Calculated properties

| formula | symmetry | system | method | remark | result |
|---|---|---|---|---|---|
| SnSSe over SnSe<sub>2</sub> (S, Sn and Se planes from the bottom up) under AbC AcB-to-AbC BaC sliding | - | stacking listed bottom to top, anions in uppercase, layers strained to a common in-plane lattice constant | r2SCAN+rVV10 | not checked against measurements | areal interlayer binding energy of the AbC BaC stacked bilayer 15.92 meV/Å^2; interlayer sliding energy barrier E<sub>b</sub> from AbC BaC stacking order 19.87 meV per unit cell; sliding barrier per area out of AbC BaC stacking 1.610 meV/Å^2; interlayer sliding energy barrier E<sub>b</sub> from AbC AcB stacking order 18.00 meV per unit cell; peak sliding shear stress from the AbC BaC stacking configuration 377 MPa |
| the gas-phase dissociative ionization e⁻ + TaEtCl3 → TaCl3 + C2H5⁺ + 2 e⁻ | - | - | CCSD(T)//ωB97X-D3(BJ) | not checked against measurements; a ground state's spin is unsure | thermodynamic threshold (T = 0 K) 10.74 eV |
| MoI<sub>4</sub>* + H* → MoI<sub>3</sub>* + HI* reaction on the tetragonal polymorph of MoSi<sub>2</sub>, (110) surface, Mo/Si-terminated | - | - | harmonic transition-state theory on RPBE//rev-vdW-DF2 | no saddle, and the path may rise further | log10 of the forward reaction rate per site in s⁻¹ at unit coverages and 200 °C -1.8; log10 of the forward reaction rate per site in s⁻¹ at unit coverages and 300 °C 0.8; log10 of the forward reaction rate per site in s⁻¹ at unit coverages and 400 °C 2.7; log10 of the reverse rate constant in s⁻¹ at 300 °C, per site at unit coverages 11.6 |
| reaction Mo(CH2CHCH2)Cp(CO)2* → Mo(CH2CCH2)Cp(CO)2* + H* on Mo(111) | - | - | harmonic transition-state theory on r2SCAN+rVV10//rev-vdW-DF2 | the same calculation in rev-vdW-DF2 missed its lab check on barriers; the barrier may be far too high, as the path may not begin at the reactant's lowest pose | 200 °C forward rate constant, log10(k/s⁻¹) 3.7; 300 °C forward rate constant, log10(k/s⁻¹) 5.4; 400 °C forward rate constant, log10(k/s⁻¹) 6.7; log10 of the reverse rate constant in s⁻¹ at 300 °C, per site at unit coverages -0.3; log10 γ at 300 °C, γ = reaction probability per gas-surface collision 0.0 |
| amorphous Ga-Zn mixed oxide with a molar Ga-to-Zn ratio of 5:1 | - | Ga atom (bonded to 5 O; 3.68 Å from the defect) at interstitial H (charge -1; as H on metal; nearest metals Ga at 1.6 Å, Ga at 2.1 Å, Ga at 2.5 Å, Ga at 3.0 Å and Ga at 3.7 Å) | LAK on r2SCAN geometries | such values missed their lab check; a learned potential made the glass; usually not the lowest form at this charge; includes a lasting rearrangement of the glass | ⁷¹Ga C_Q 7.1 MHz |
| zinc-blende ZnS | F-43m | Ag on Zn's site next to Cl on S's site, charge 0, atom: Ag with 3 S at 2.44 Å and 1 Cl at 2.83 Å, part of the defect | r2SCAN ΔSCF | such values missed their lab check, which had only other elements | Ag 3d binding energy minus that of silver substituting for zinc in charge state -1 0.70 eV; initial-state Ag 3d binding-energy shift with respect to the Ag_Zn defect with charge -1 0.58 eV; Ag 3d XPS shift due to final-state effects (referenced to silver substituting for zinc in the -1 charge state) 0.12 eV |
| the reaction Ir(hfac)(CO)2* → Ir(CF3C(O)CC(CF3)O)(CO)2* + H* on Ir(211) precovered with 4.4 Al per nm² | - | 1.82 nm² cell, hfac: hexafluoroacetylacetonate | rev-vdW-DF2 | the barrier may be too high, as the path starts above the reactants' lowest state | C–H distance in the transition state, breaking bond 1.69 Å; imaginary frequency of the transition state (magnitude, rigid slab) 831 cm-1; net adsorbate charge at the transition state from Bader analysis -2.72 e; zero-point energy correction to the forward activation energy -0.21 eV |
| a-SiO<sub>2</sub> (1 OH : 6 Si) with a single Ni interstitial | - | net charge -1, Fermi energy at midgap, cell average over ground-state sites | r2SCAN | not checked against measurements; the glass is a bond-switching model; the glass settled further in some cells | solution energy with respect to elemental bulk Ni 4.00 eV; solution energy relative to a free nickel atom -0.60 eV |
| 4H-SiC | - | silicon monovacancy complexed with an interstitial fluorine atom, k configuration on the Si sublattice, M(q = -2) = 1 μ_B, M(q = -3) = 0 μ_B | HSE06 | such energies were too low in their lab check | vertical optical ionization energy, electron to the conduction band, initial charge state -3 0.64 eV; vertical emission energy for recombination of a valence band hole with the defect in charge state -3 2.51 eV |
| (0001)-oriented hexagonal La<sub>2</sub>O<sub>3</sub> with a hydroxylated surface (OH coverage: 10.0 nm⁻²) | - | band of the Hf-O stretch of OH bonded to Hf and La (one mode per cell) at the reacting site after the step O-HfCl3* + H2O → O-HfCl2(OH)* + HCl (earlier: HfCl4 binds at O-H and loses Cl as HCl), in-plane cell area of 1.2 nm² | PBEsol | one of several forms of this termination; the product may have lower forms | bond length averaged over the stretching bonds 2.060 Å |
| Co(iPr-amd)2 adsorbed on Co/Si-terminated CoSi(100) precovered with 2.6 CH3 per nm² | - | 1.56 nm² cell, iPr-amd: N,N'-diisopropylacetamidinate | rev-vdW-DF2 | a bond is so stretched that an adsorbate may be little more than its pieces | internal Co-N bond length of the adsorbate 1.91 Å |
| ordered Ga<sub>0.75</sub>Al<sub>0.25</sub>P | P-43m, #215 | substitutional nickel on the aluminum site, ordered alloy | DD-RSH-CAM | this method missed its lab check on levels | zero-phonon line (ZPL) for electron capture at q = 0 2.13 eV; reorganization energy for electron capture by the q = 0 defect 0.14 eV; average phonon energy ⟨ħω⟩ for electron trapping at a defect of charge 0 37 meV; Huang–Rhys factor S (lower bound, electron capture, q = 0) 3.9; classical NMP barrier (e⁻ capture, initial charge state 0) 6.91 eV; vertical emission energy for radiative electron capture by the 0 state 1.99 eV |
| gas-phase reaction InF3(py) → InF3 + pyridine | - | py: pyridine | a collision-limit estimate on ωB97M(2)//PBE0-D3(BJ) | not checked against measurements | log10 of the upper-bound first-order rate constant (s⁻¹) in the high-pressure limit at 200 °C 0.5; log10 of the upper-bound first-order rate constant (s⁻¹) in the high-pressure limit at 300 °C 3.5; log10 of the upper-bound first-order rate constant (s⁻¹) in the high-pressure limit at 400 °C 5.6 |
| CoSi2 | Fm-3m | added Sn atom, having taken the site of one Si, which it pushed off | PBEsol + defect scattering theory | not checked against measurements; less reliable, as a host atom has left its site | residual resistivity per atomic percent in the dilute limit 17.3 μΩ cm per at.% |
| cyclic adsorbate cyclo[C(CH<sub>2</sub>CH<sub>3</sub>)CH<sub>2</sub>CH<sub>2</sub>CH<sub>2</sub>CH] on a Rh(100) slab | - | - | r2SCAN+rVV10//rev-vdW-DF2 | the same calculation in rev-vdW-DF2 missed its lab check on binding energies | harmonic-oscillator adsorption free energy at 10 Pa, 200 °C -0.75 eV; harmonic-oscillator adsorption free energy at 10 Pa, 300 °C -0.46 eV; harmonic-oscillator adsorption free energy at 10 Pa, 400 °C -0.18 eV |
| beta-Si<sub>3</sub>N<sub>4</sub> | - | substitutional bismuth on the silicon site, net charge -1, off-centre Bi in the optimised geometry, akin to an interstitial with an adjacent vacancy | r2SCAN | - | Bi off-centering distance d<sub>off</sub> 1.85 Å |
| amorphous In-Ga mixed oxide with a molar In-to-Ga ratio of 2:1 | - | O atom (bonded to 3 In and 1 Ga; 2.56 Å from the defect) at an O vacancy holding one H (charge +1; as H on metal; the missing O was bonded to 4 In; nearest metals In at 2.2 Å, In at 2.2 Å, In at 2.5 Å, In at 2.6 Å and Ga at 3.6 Å) | HSE06 on r2SCAN geometries | such values missed their lab check; a learned potential made the glass; the sign means little, as η is near 1 | ¹⁷O QCC (C_Q) 2.01 MHz |
| vapor-phase exchange reaction [Pt(acac)2] + BCl<sub>3</sub> → [Pt(acac)Cl] + BCl<sub>2</sub>OC(CH<sub>3</sub>)(CHC(CH<sub>3</sub>)(O)) | - | acac: acetylacetonate | ωB97M-V//ωB97X-D3(BJ) | not checked against measurements | relative enthalpy ΔH of the singlet TS in step 1 of 2 at 298 K (separated reactants as zero) 19.3 kJ/mol |
| 1 ML H(fcc)/Ru(0001) | - | C atom (in a molecule with no bond to the surface; bonded to H and 2 C; one of 5 alike) of intact adsorbed benzaldehyde, surface concentration Γ = 0.99 nm⁻² | r2SCAN+rVV10 | - | bond distance R(C–H) 1.08 Å; smallest bond length d(C–C) 1.38 Å; d<sub>max</sub>(C–C) 1.40 Å; height z (z = 0 at the top heavy atom of the adsorbate-free surface) 3.7 Å |
| TiSi<sub>2</sub> | Fddd, #70 | cobalt diffusion via vacancies, initial configuration Co on Si site plus V(Si), ground-state pair has Co shifted to the Ti site, cell axes ordered a < b < c | PBEsol on r2SCAN geometries | - | local magnetic moment on Co in the transition state 0 Bohr magnetons |
| the gas-phase oxidative addition Ir(Me-amd)(CO)2 + CH3CH2I → Ir(Me-amd)(C2H5)I(CO)2 | - | Me-amd: N,N'-dimethylacetamidinate | PW6B95-D3(BJ)//ωB97X-D3(BJ) | the same calculation in ωB97M-V missed its lab check on activation energies; backside and radical paths weren't searched | enthalpic barrier at 298 K from infinitely separated reactants along the singlet reaction path 152.4 kJ/mol |
| H at the Σ19 (331)[1-10] symmetric tilt grain boundary in fcc Cu | - | interstitial, 3.59 solute atoms per nm² | LAK + Landauer transport | the same calculation in r2SCAN missed its lab check on pure metals' clean boundaries; may not be converged | ΔRA relative to the clean boundary 0.098 fΩ m²; RA product 0.362 fΩ m²; average probability of electron reflection 29.5 %; conductance per area from the Landauer formula 0.8149 ×10¹⁵ S/m² |
| initially bare monoclinic WO3(001), after replacing 5.5 O per nm² by 2 F each | - | 1.08 nm² cell | rev-vdW-DF2//r2SCAN+rVV10 | a rebuilt layer, which a real surface needn't reach | shift of the vacuum level from the unmodified surface, relative to the potential deep in the slab 0.89 eV |
| amorphous In-Zn mixed oxide with a molar In-to-Zn ratio of 1:2 | - | O atom (bonded to 2 In and 2 Zn; 3.89 Å from the defect) at an O vacancy holding two H (charge +2; as one H on metal and a hydroxyl; the missing O was bonded to 1 In and 3 Zn; nearest metals Zn at 1.7 Å, In at 1.9 Å, Zn at 2.2 Å, Zn at 2.7 Å and In at 3.3 Å) | r2SCAN | not checked against measurements; a learned potential made the glass; without the cell's charged background, about 0.2 eV higher per unit of positive charge; with the core hole its sign may differ | initial-state chemical shift of the O 1s binding energy from its mean in the defect-free film 0.28 eV; defect-induced initial-state shift in the O 1s binding energy of the same atom 0.17 eV |
| polar Pca2₁ phase of HfO<sub>2</sub> with 6.25 cat.% Y and 6.25 cat.% Ta | - | in-plane cell vectors of the polar phase's (001) plane scaled by -2% biaxial strain, own orientation of lowest energy, one special quasi-random Hf<sub>28</sub>Y<sub>2</sub>Ta<sub>2</sub>O<sub>64</sub> cell | PBEsol | not checked against measurements | relative energy with respect to the ferroelectric Pca2_1 film -22.7 meV per formula unit |
| clean (2 × 1) Si(001) surface | - | band of the Ge-H stretch of GeH bonded to three Si (one mode per cell) at the reacting site after the step NH3(g) → NH2* + H* (at neighbouring atoms of two dimers in one row (bare Ge and bare Ge)), in-plane cell area of 2.4 nm² | rev-vdW-DF2 | not checked against measurements; the product may have lower forms | integrated IR absorption intensity per cell, polarised along the surface normal 15 km/mol |
| tetragonal SrTiO<sub>3</sub> | I4/mcm, #140 | substitutional silver on the titanium site, M<sub>tot</sub> = 2 μ_B at q = -1, M<sub>tot</sub> = 1 μ_B at q = -2 | DD-r2SCAN + one-dimensional multiphonon theory with HSE06 coupling | depends on the cell's size; may include a distortion of the host itself; from an extrapolated curve; depends on where the coupling is taken; such values missed their lab check badly, and real capture can be far faster | direct non-radiative multiphonon capture cross-section for electrons at 300 K, defect initially in charge state -1 1.4e-17 cm² |
| S substituting for Si at the coincidence interface of Si-terminated NiSi2(111) with N-terminated TiN(111) | - | substituting for Si 1.2 Å from the interface plane, one solute atom per 0.88 nm², matched at 7:12 surface cells, rotated by 10.9°, TiN strained by -2.8% and -2.8% | r2SCAN | not checked against measurements; an idealized interface, with no sites tried inside the TiN | E<sub>seg</sub> relative to a substitutional site in bulk NiSi<sub>2</sub> (negative if bound) -0.74 eV |
| TaN | P-62m, #189 | iridium interstitial migration | PBEsol on r2SCAN geometries | not checked against measurements | energy barrier for migration parallel to [001] 2.82 eV; E<sub>m</sub> (3D), upper bound 3.78 eV |
| Si–N bond cleavage in the silicon nitride cluster model Si(NHSiH<sub>3</sub>)F<sub>2</sub>-NHSiH<sub>3</sub> by F⁻ with NH<sub>4</sub>⁺ in aqueous solution | - | 3 additional explicit water molecules, 1 M preassociated etchant, associative pathway | LC-ωPBE-D3(BJ)/SMD//B3LYP-D4 | this method missed its lab check | G(reactant complex) − G(separated reactants) at 25 °C 23.3 kJ/mol; ΔG<sub>TS1</sub> relative to the sum of the isolated reactants (Si–F bond making, T = 25 °C) 31.2 kJ/mol; Gibbs energy change from the separated reactants to the first intermediate (adduct) at 25 °C -5.7 kJ/mol; Gibbs energy ΔG of transition state 2 (transfer of hydrogen) relative to the infinitely separated reactants at 25 °C 23.8 kJ/mol; Gibbs free energy of the second intermediate (adduct) relative to the separated reactants at 25 °C 15.0 kJ/mol; ΔG‡ for Si-O bond formation via TS3 measured from the separated reactants at 25 °C 47.5 kJ/mol |
| O interstitial near the interface of SiO<sub>2</sub> on the (0001) and (000-1) faces of 4H-SiC, model 3 | - | 5.6 Å into the 4H-SiC from interface 1, the Si face, (0001), of 4H-SiC against SiO2, bonded to 1 C + 2 Si at charge +2, bonded to 4 Si at charge -2, Fermi level at the VBM of 4H-SiC, against O2 molecules | HISS | one site in one model; its depth differs with its charge; not checked against measurements | formation energy of the +2 charge state 0.33 eV; formation energy of the +1 charge state 0.13 eV; formation energy of the -2 charge state 6.93 eV |
| (0001)-oriented wurtzite-phase ZnO, surface-hydroxylated to 5.6 bridging OH groups/nm² | - | surface Zn atom (bonded to 3 O, and to N of the adsorbate; 1.1 Å below the adsorbate-free surface's top heavy atom) beside the adsorbed product of the step O-Sn(NMe2)3* + H2O → O-Sn(NMe2)2(OH)* + HNMe2 (earlier: Sn(NMe2)4 binds at O-H and loses NMe2 as HNMe2), surface concentration Γ = 0.92 nm⁻² | r2SCAN+rVV10 | the slab has an unscreened polarization field; the product may have lower forms | d<sub>min</sub>(Zn–O) 1.99 Å; longest Zn-O bond distance 2.04 Å; zinc–nitrogen bond distance to the adsorbate 2.04 Å |